* Ba3 O9 Pa1 Ru2 (space group #164): HSE calculated Eg^dir 0.91 eV
* AgRuO4F (space group C2/m): HSE calculated Eg^dir 0.59 eV, bandgap calculated with spin–orbit coupling (SOC) 0.53 eV, calculated minimum direct band gap with spin-orbit coupling 0.57 eV
* Cs2PdCl2F2 (space group Cmmm): HSE calculated Eg^dir 3.49 eV, bandgap calculated with spin–orbit coupling (SOC) 3.42 eV
* C13H8Cl4N2 (space group #2): HSE calculated Eg^dir 3.89 eV, bandgap calculated with spin–orbit coupling (SOC) 3.83 eV
* Fe1 Na3 Se3 (space group #14): HSE calculated Eg^dir 2.36 eV
* C12H18N4O6U (space group #2): HSE calculated Eg^dir 3.40 eV, bandgap calculated with spin–orbit coupling (SOC) 3.25 eV, calculated minimum direct band gap with spin-orbit coupling 3.25 eV
* Mg1 O4 Sb2 (space group #135): HSE calculated Eg^dir 3.42 eV, bandgap calculated with spin–orbit coupling (SOC) 3.40 eV, calculated minimum direct band gap with spin-orbit coupling 3.40 eV
* Cs2 Ni1 O12 Pu3 (space group #166): HSE calculated Eg^dir 2.18 eV
* I6 Nb1 Pd1 (space group #12): r2SCAN+rVV10 calculated Eg^dir 0.67 eV, bandgap calculated with spin–orbit coupling (SOC) 0.52 eV
* BaMoF7 (space group P21/c): HSE calculated Eg^dir 2.36 eV
* Ag2 Ca2 F7 (space group #12): r²SCAN calculated Eg^dir 0.94 eV
* Nb2 O3 (space group #148): GW (G₀W₀@HSE06) calculated Eg^dir 0.71 eV, Z factor at the valence band edge 0.72, Z_CBM 0.69, bandgap calculated with spin–orbit coupling (SOC) 0.59 eV, calculated minimum direct band gap with spin-orbit coupling 0.71 eV
* Cl4 Cs1 Cu1 Tl1 (space group #11): HSE calculated Eg^dir 2.03 eV, bandgap calculated with spin–orbit coupling (SOC) 1.99 eV
* Cu1 S3 Sr1 Y1 (space group #63): HSE calculated Eg^dir 2.48 eV, bandgap calculated with spin–orbit coupling (SOC) 2.25 eV
* I1 O6 Pb1 Rh1 (space group #149): HSE calculated Eg^dir 2.94 eV, bandgap calculated with spin–orbit coupling (SOC) 2.12 eV, calculated minimum direct band gap with spin-orbit coupling 2.60 eV
* InAl3Te4 (space group P63mc): HSE calculated Eg^dir 2.00 eV, bandgap calculated with spin–orbit coupling (SOC) 1.28 eV, calculated minimum direct band gap with spin-orbit coupling 1.89 eV
* NaRhTeO6 (space group P-31c): HSE calculated Eg^dir 1.22 eV
* Cr1 O6 Sn1 Sr2 (space group #123): HSE calculated Eg^dir 2.41 eV, bandgap calculated with spin–orbit coupling (SOC) 2.39 eV
* Cl1 Rb1 Te2 Th1 (space group #11): HSE calculated Eg^dir 2.40 eV, bandgap calculated with spin–orbit coupling (SOC) 2.15 eV, calculated minimum direct band gap with spin-orbit coupling 2.15 eV
* Ce(HCO2)3 (space group #160): HSE calculated Eg^dir 4.40 eV
* Br4 F2 Nb1 Tl2 (space group #139): HSE calculated Eg^dir 2.36 eV
* C7H15NO5 (space group #4): HSE calculated Eg^dir 6.73 eV, bandgap calculated with spin–orbit coupling (SOC) 6.71 eV
* C10H13N2O7Re (space group #2): HSE calculated Eg^dir 4.83 eV, bandgap calculated with spin–orbit coupling (SOC) 4.69 eV, calculated minimum direct band gap with spin-orbit coupling 4.71 eV
* Cl1 H3 O3 Zn2 (space group #62): HSE calculated Eg^dir 4.77 eV, bandgap calculated with spin–orbit coupling (SOC) 4.76 eV